First-principles data

crystal	symmetry	system	method	α_HSE06(248 nm) [per μm]	ε∞ (HSE06-IPA)	Abbe number from the HSE06 band structure
HfMgS₃	R3̄, rhombohedral	wavelength: 248	HSE06 with independent particles	60.92	6.40	9.5